Simulation summary

crystal  space group  case  functional  work function φ [eV]
palladium copper antimonide Pd4Cu5Sb  P-1  (201) surface plane  r2SCAN  4.79